Calculated properties

1. amorphous InGaZnO4 of low density (4.75 g/cm³), Zn atom (neighbours O at 1.92, 2.00 and 2.08 Å; H at 1.67 Å; nearest metal Ga at 2.95 Å; 1.67 Å from the defect) at interstitial H (charge -1; as H on metal; nearest metals Zn at 1.7 Å, In at 2.1 Å, Zn at 2.9 Å, In at 2.9 Å and Ga at 3.3 Å): r2SCAN meta-GGA (remark: such values missed their lab check; a learned potential made the glass; usually not the lowest form at this charge) quadrupole coupling C_Q of ⁶⁷Zn 13.0 MHz, field-gradient asymmetry η 0.80